* CrNi2Se4 (Imma, No. 74): DFT (r2SCAN) G-modulus 32.6 GPa, modulus of elasticity 85.3 GPa, transverse contraction ratio 0.31, volumetric mass density 6.15 g/cm^3, K 73.4 GPa, universal anisotropy 0.07
* PuTlNaF6 (P-31c, No. 163): r2SCAN+U zz component of the Na electric-field-gradient tensor in its principal axis system 0.34 ×10²¹ V/m², electric field gradient asymmetry η at the sodium nucleus 0.75, size of the Na NMR quadrupolar coupling C_Q 0.853 MHz, highest Na NQR frequency 0.465 MHz, zz component of the Tl electric-field-gradient tensor in its principal axis system 1.43 ×10²¹ V/m², electric field gradient asymmetry η at the thallium nucleus 0.62